Calculated properties

Crystal  Case  Method  Remark  Result
CH3C(CH3)C(CH3)CH3 adsorbed on Ru(10-15)  -  optB88-vdW//rev-vdW-DF2  the same calculation in rev-vdW-DF2 missed its lab check  adsorption energy (negative if bound) -1.93 eV; formation energy (against CH4(g) and H2(g)) 2.54 eV
RuO4 adsorbed on OH-terminated amorphous Al2O3 (7.2 OH nm⁻²)  adsorbed as the whole molecule, 0.90 per square nanometre  ωB97M-V//r²SCAN+rVV10  not checked against measurements; one small patch, and a learned potential made the glass; the surface is metastable, as it has a lower form  adsorption energy (negative if bound) -0.80 eV
AlMe3 adsorbed on α-cristobalite SiO2(101) with 4.9 Si-H per nm²  adsorbed as the whole molecule, 0.61 per square nanometre  r²SCAN+rVV10  not checked against measurements; counts from the monomer, though the vapour can be largely dimers  adsorption energy (negative if bound) -0.58 eV
tricarbonyl(1,3-cyclohexadiene)ruthenium adsorbed on Si(100)-(2×1), with one Cl on each dimer atom  coverage 0.85 per nm², intact  RPBE-D3//r²SCAN+rVV10  not checked against measurements  adsorption energy (negative if bound) -0.43 eV